| Compound | Space group | System | Theory | Remark | ΔE_f [eV] |
|---|---|---|---|---|---|
| Na₄SiO₄ | P1̄ | neutral point defect v_Na (site 1 of 4), 36-atom supercell, referenced to the pure elements | PBE+D3 | doubtful: it includes the strain energy of another functional's geometry | 3.78 |
| ordered Mg₀.₇₅Zn₀.₂₅O | R3̄m | neutral point defect v_O (next to 6 Mg), 32-atom supercell, referenced to the pure elements | SevenNet-l3i5 (machine-learned potential) | - | 6.85 |
| IrO2 | P42/mnm | neutral Ir vacancy, 24-atom cell, O-rich | MACE-MPA-0 (machine-learned potential) | - | -0.01 |
| half-Heusler PdScSb | F4̄3m | neutral point defect v_Sc, 24-atom supercell, referenced to the pure elements | LAK | doubtful: it includes the strain energy of another functional's geometry | 3.09 |